{"compound": "KScBr4", "space_group": "P21/c", "method": "r2SCAN", "atomic volume [Å^3/atom]": 34}
{"compound": "BiTiSbO6", "space_group": "P312", "method": "r2SCAN+rVV10", "ρ [g cm⁻³]": 6.77, "energy above the lowest-energy combination of other phases [meV atom⁻¹]": 36, "cohesive energy of the solid [eV/atom]": 5.19}
{"compound": "KPO2F2", "space_group": "Pnma", "method": "r2SCAN+rVV10", "formation energy per atom [eV/atom]": -2.7}
{"compound": "AgKF2", "space_group": "I41/amd", "method": "evGW0", "calculated band gap [eV]": 4.7}